{"formula": "AlB₃N₃P", "sg": "#160", "xc": "GFN1-xTB (tight binding)", "K0 [GPa]": 207}
{"formula": "WNb5C6", "sg": "P-6m2", "xc": "SevenNet-l3i5 (machine-learned potential)", "K0 [GPa]": 273}
{"formula": "Co₂Al₃ intermetallic", "sg": "#164", "xc": "SevenNet-l3i5 (machine-learned potential)", "K0 [GPa]": 155}
{"formula": "calcium lithium phosphide (CaLi₄P₂)", "sg": "#166", "xc": "DFT (PBEsol)", "K0 [GPa]": 47}
{"formula": "palladium silicide", "sg": "#225", "xc": "DFT (PBEsol)", "K0 [GPa]": 182}
{"formula": "Al₄N₂PSb", "sg": "#8", "xc": "DFT (PBEsol)", "K0 [GPa]": 108}
{"formula": "Ca₂Tl₃Al intermetallic", "sg": "#8", "xc": "DFT (PBEsol)", "K0 [GPa]": 40}
{"formula": "CsLiNaS₄Ta", "sg": "#82", "xc": "Hartree-Fock", "K0 [GPa]": 20}
{"formula": "PtAu3", "sg": "P4/mmm", "xc": "PET-OMAD-S (machine-learned potential)", "K0 [GPa]": 186}
{"formula": "potassium sodium zinc oxide (KNaZn₃O₄)", "sg": "#8", "xc": "DFT (PBEsol)", "K0 [GPa]": 82}
{"formula": "IrCoSi2", "sg": "P21", "xc": "MACE-MPA-0 (machine-learned potential)", "K0 [GPa]": 268}
{"formula": "AuCsSeTeZn", "sg": "#12", "xc": "PET-MAD-S 1.6 (machine-learned potential)", "K0 [GPa]": 20}
{"formula": "AgBr₆GeTl", "sg": "#149", "xc": "DFT (PBEsol)", "K0 [GPa]": 17}
{"formula": "lithium magnesium mercury nitride (Li₂MgHgN₂)", "sg": "#160", "xc": "DFT (PBEsol)", "K0 [GPa]": 94}
{"formula": "LaInAl intermetallic", "sg": "#194", "xc": "optPBE-vdW", "K0 [GPa]": 57}
{"formula": "Mg4Zn3In", "sg": "P4/mmm", "xc": "HSE06 hybrid DFT", "K0 [GPa]": 47}
{"formula": "CsIO₆Sr₂", "sg": "#148", "xc": "SevenNet-l3i5+D3(BJ) (machine-learned potential)", "K0 [GPa]": 53}
{"formula": "Al₅AsSb₄", "sg": "#160", "xc": "DFT (PBEsol)", "K0 [GPa]": 56}
{"formula": "CaH₄Mg₃N₄", "sg": "#3", "xc": "SOGGA", "K0 [GPa]": 68}
{"formula": "KNaO₄Se", "sg": "#82", "xc": "SevenNet-0 (machine-learned potential)", "K0 [GPa]": 23}
{"formula": "GeHf₃O₈", "sg": "#10", "xc": "PET-OMAD-S (machine-learned potential)", "K0 [GPa]": 216}
{"formula": "Al₂AsB₂Bi₃", "sg": "#5", "xc": "DFT (PBEsol)", "K0 [GPa]": 66}
{"formula": "Ti₂Al₅Ag intermetallic", "sg": "#38", "xc": "DFT (PBEsol)", "K0 [GPa]": 114}
{"formula": "CdHgSeTe", "sg": "#160", "xc": "PET-OMAD-S (machine-learned potential)", "K0 [GPa]": 45}
{"formula": "V3W5", "sg": "Im-3m", "xc": "PET-OMat-S (machine-learned potential)", "K0 [GPa]": 254}
{"formula": "Sr2PdAl", "sg": "R3m", "xc": "DFT (PBEsol)", "K0 [GPa]": 24}
{"formula": "Mn2CSb", "sg": "P63/mmc", "xc": "SevenNet-0 (machine-learned potential)", "remark": "doubtful: it relaxed to a cell whose proportions differ from the given one's by over 8%", "K0 [GPa]": 136}
{"formula": "TiMo7", "sg": "Cmmm", "xc": "DFT (PBEsol)", "K0 [GPa]": 260}
{"formula": "B33 PdZr", "xc": "DFT (PBEsol)", "K0 [GPa]": 149}
{"formula": "AsCdInS", "sg": "#160", "xc": "DFT-LDA", "K0 [GPa]": 64}
{"formula": "La₅YAu₄Zn₂ intermetallic", "sg": "#107", "xc": "DFT (PBEsol)", "K0 [GPa]": 68}
{"formula": "Hg₄STe₅Zn₂", "sg": "#156", "xc": "Stillinger-Weber (force field)", "K0 [GPa]": 49}